Compound  System  Theory  Remark  Result
gaseous HfMe⁺  singlet, cation of: methylhafnium  ωB97X-D3(BJ)  -  hafnium–carbon distance 2.086 Å
gas-phase reaction Hf(CH3O)3Cp + SiH3NHSiH3 → Hf(N(SiH3)2)(CH3O)3 + CpH  second reactant: a molecular model of an imide bridge; surface modeled: silicon nitride  ωB97X-D3(BJ)  -  r(Hf–C) of the reacting bond in the first reactant 2.51 Å; Mayer bond order of the reacting Hf-C bond in the first reactant 1.56; Hirshfeld charge of Hf in the first reactant 0.73 e; separation between the H and N atoms of the second reactant's reacting bond 1.01 Å; Mayer bond order of the reacting H-N bond in the second reactant 0.91
product complex of the gas-phase reaction HfCp2Cl2 + Si(OH)2(OSiH3)2 → Hf(OSi(OH)(OSiH3)2)CpCl2 + CpH  singlet; second reactant: a molecular model of a geminal silanol; surface modeled: silica  ωB97X-D3(BJ)  -  d(Hf–C) for the bond broken by the reaction 4.33 Å; Mayer bond order of the reaction's scissile Hf–C bond 0.00; d(H–O) for the bond broken by the reaction 2.64 Å; Mayer bond order of the reaction's scissile H–O bond 0.00; Hf-O bond distance (bond that forms during the reaction) 1.94 Å; Mayer bond order for the hafnium–oxygen bond established in the course of the reaction 1.00
transition state of the gas-phase reaction Hf(MeCp)2(CH3)2 + B(OH)(OSiH3)2 → Hf(OB(OSiH3)2)(MeCp)2(CH3) + CH4  singlet path; second reactant: a molecular model of boron's hydroxyl; surface modeled: silica  ωB97X-D3(BJ)  -  bond-breaking Hf···C distance 2.53 Å; order of the breaking hafnium-carbon bond from Mayer analysis 0.72; bond-breaking H···O distance 1.10 Å; order of the breaking hydrogen-oxygen bond from Mayer analysis 0.52; r(Hf–O) for the bond being formed 2.39 Å; Mayer bond order of the forming Hf-O bond 0.26
transition state of the gas-phase reaction HfCpCl3 + SiH3NHSiH3 → Hf(N(SiH3)2)Cl3 + CpH  singlet path; second reactant: a molecular model of an imide bridge; surface modeled: silicon nitride  ωB97X-D3(BJ)  another of the model's groups binds in the highest saddle, which may lie too low  bond-breaking Hf···C distance 2.55 Å; order of the breaking hafnium-carbon bond from Mayer analysis 0.68; bond-breaking H···N distance 1.40 Å; order of the breaking hydrogen-nitrogen bond from Mayer analysis 0.28; r(Hf–N) for the bond being formed 2.15 Å; Mayer bond order of the forming Hf-N bond 0.70
gaseous Hf(tBu)Cl3⁻  doublet, anion of: (tert-butyl)trichlorohafnium  ωB97X-D3(BJ)  -  Hf–C interatomic distance (central atom to ligand) 2.276 Å; Hf–Cl interatomic distance (central atom to ligand) 2.433 Å; narrowest C–Hf–Cl angle 94 deg; θ_max(C–Hf–Cl) 132 deg; smallest angle subtended at hafnium by two bonded chlorine atoms 100 deg; maximum Cl–Hf–Cl valence angle 143 deg
product complex of the gas-phase reaction HfCp2Cl2 + SiH(NH2)3 → HfHCpCl2 + Si(NH2)3(cyclo[CHCHCHCHCH])  singlet; second reactant: a molecular model of a hydride on nitride; surface modeled: silicon nitride  ωB97X-D3(BJ)  -  d(Hf–C) for the bond broken by the reaction 3.95 Å; Mayer bond order of the reaction's scissile Hf–C bond 0.02; d(Si–H) for the bond broken by the reaction 2.87 Å; Mayer bond order of the reaction's scissile Si–H bond 0.04; Hf-H bond distance (bond that forms during the reaction) 1.84 Å; Mayer bond order for the hafnium–hydrogen bond established in the course of the reaction 0.91
gas-phase reaction Hf(CH3)2Cp2 + Si(O)(OSiH3)2 → Hf(OSi(CH3)(OSiH3)2)(CH3)Cp2  second reactant: a molecular model of a silanone, which is an Si=O; surface modeled: silica  ωB97X-D3(BJ)  -  d(Hf–C) of the broken bond in the product 4.41 Å; residual Hf···C Mayer bond order in the product after cleavage of that bond 0.00; product Hf-O bond length (bond formed by the reaction) 1.98 Å; MBO(Hf–O) for the new bond in the product 0.90; product Si-C bond length (bond formed by the reaction) 1.85 Å; MBO(Si–C) for the new bond in the product 1.22
reactant complex of the gas-phase reaction Hf(CH3O)(MeCp)2(CH3) + B(OH)(OSiH3)2 → Hf(OB(OSiH3)2)(CH3O)(MeCp)(CH3) + MeCpH  singlet; second reactant: a molecular model of boron's hydroxyl; surface modeled: silica; MeCpH: 1-methylcyclopentadiene  ωB97X-D3(BJ)  -  d(Hf–C) for the bond broken by the reaction 2.49 Å; Mayer bond order of the reaction's scissile Hf–C bond 1.75; d(H–O) for the bond broken by the reaction 0.96 Å; Mayer bond order of the reaction's scissile H–O bond 0.89; Hf-O bond distance (bond that forms during the reaction) 2.24 Å; Mayer bond order for the hafnium–oxygen bond established in the course of the reaction 0.38
gas-phase reaction HfCp2Cl2 + HOSiH2OSiH2OH → Hf(OSiH2OSiH2OH)CpCl2 + CpH  second reactant: a molecular model of a pair of neighbouring silanols; surface modeled: silica  ωB97X-D3(BJ)  -  r(Hf–C) of the reacting bond in the first reactant 2.48 Å; Mayer bond order of the reacting Hf-C bond in the first reactant 1.80; Hirshfeld charge of Hf in the first reactant 0.51 e; separation between the H and O atoms of the second reactant's reacting bond 0.97 Å; Mayer bond order of the reacting H-O bond in the second reactant 0.93
transition state of the gas-phase reaction HfCpCl3 + Si(CH3)(OSiH3)3 → Hf(CH3)Cl3 + Si(OSiH3)3(cyclo[CHCHCHCHCH])  singlet path; second reactant: a molecular model of a methyl; surface modeled: a low-k organosilicate  ωB97X-D3(BJ)  another of the model's groups binds in the highest saddle, which may lie too low  bond-breaking Hf···C distance 2.52 Å; order of the breaking hafnium-carbon bond from Mayer analysis 0.65; bond-breaking Si···C distance 1.93 Å; order of the breaking silicon-carbon bond from Mayer analysis 1.03; r(Hf–C) for the bond being formed 2.54 Å; Mayer bond order of the forming Hf-C bond 0.32
the gas-phase reaction HfCp2Cl2 + SiH(NH2)3 → HfHCpCl2 + Si(NH2)3(cyclo[CHCHCHCHCH])  second reactant: a molecular model of a hydride on nitride; surface modeled: silicon nitride  ωB97X-D3(BJ)  -  r(Hf–C) of the reacting bond in the first reactant 2.48 Å; Mayer bond order of the reacting Hf-C bond in the first reactant 1.80; Hirshfeld charge of Hf in the first reactant 0.51 e; separation between the Si and H atoms of the second reactant's reacting bond 1.49 Å; Mayer bond order of the reacting Si-H bond in the second reactant 0.95; Hirshfeld atomic charge q(Si) in the second reactant 0.42 e
transition state of the gas-phase reaction Hf(CH3O)(MeCp)2(CH3) + B(OH)(OSiH3)2 → Hf(OB(OSiH3)2)(CH3O)(MeCp)(CH3) + MeCpH  singlet path; second reactant: a molecular model of boron's hydroxyl; surface modeled: silica; MeCpH: 1-methylcyclopentadiene  ωB97X-D3(BJ)  -  bond-breaking Hf···C distance 2.64 Å; order of the breaking hafnium-carbon bond from Mayer analysis 0.67; bond-breaking H···O distance 1.27 Å; order of the breaking hydrogen-oxygen bond from Mayer analysis 0.30; r(Hf–O) for the bond being formed 2.15 Å; Mayer bond order of the forming Hf-O bond 0.46
the gas-phase reaction HfCp2Cl2 + cyclo[NHSiH2NHSiH2] → Hf(NHSiH2NHSiH2(cyclo[CHCHCHCHCH]))CpCl2  second reactant: a molecular model of a silazane ring of two Si; surface modeled: silicon nitride  ωB97X-D3(BJ)  the new group bends back onto the metal, which a surface may not allow  d(Hf–C) of the broken bond in the product 4.48 Å; residual Hf···C Mayer bond order in the product after cleavage of that bond 0.00; product Hf-N bond length (bond formed by the reaction) 2.09 Å; MBO(Hf–N) for the new bond in the product 0.97; product Si-C bond length (bond formed by the reaction) 1.89 Å; MBO(Si–C) for the new bond in the product 0.94
reactant complex of the gas-phase reaction HfCp2Cl2 + B(OH)(OSiH3)2 → Hf(OB(OSiH3)2)CpCl2 + CpH  singlet; second reactant: a molecular model of boron's hydroxyl; surface modeled: silica  ωB97X-D3(BJ)  -  d(Hf–C) for the bond broken by the reaction 2.48 Å; Mayer bond order of the reaction's scissile Hf–C bond 1.85; d(H–O) for the bond broken by the reaction 0.97 Å; Mayer bond order of the reaction's scissile H–O bond 0.87; Hf-O bond distance (bond that forms during the reaction) 4.39 Å; Mayer bond order for the hafnium–oxygen bond established in the course of the reaction 0.00
transition state of the gas-phase reaction HfCpCl3 + C6H5OH → Hf(OC6H5)Cl3 + CpH  singlet path; second reactant: a molecular model of a phenolic hydroxyl; surface modeled: an oxidised carbon mask, or a resist  ωB97X-D3(BJ)  -  bond-breaking Hf···C distance 2.56 Å; order of the breaking hafnium-carbon bond from Mayer analysis 0.78; bond-breaking H···O distance 1.31 Å; order of the breaking hydrogen-oxygen bond from Mayer analysis 0.32; r(Hf–O) for the bond being formed 2.08 Å; Mayer bond order of the forming Hf-O bond 0.62